DFT results

bcc Rb, neutral interstitial oxygen, relative to the pure elements, supercell of 32 atoms
functional: WC
remark: doubtful: it includes the strain energy of another functional's geometry
formation energy E_f: -2.86 eV

Mg₂Si (#225), neutral magnesium vacancy, 24-atom cell, Mg-rich growth conditions
functional: r2SCAN
remark: doubtful
formation energy E_f: 2.10 eV

GaAlP2 (R3m), neutral P vacancy (next to 3 Al and 1 Ga), 28-atom cell, from the pure elements
functional: MACE-MPA-0+D3(BJ) (machine-learned potential)
formation energy E_f: 3.12 eV

LaYNb₂O₈ (#5), neutral oxygen vacancy (site 1 of 4), relative to the pure elements, supercell of 24 atoms
functional: PBEsol
formation energy E_f: 5.81 eV